Simulation summary

PBE+D3(BJ) run on Li4HCl3 (space group Pm-3m) (remark: doubtful: it includes the strain energy of another functional's geometry) finished: formation energy per atom = -1.55 eV/atom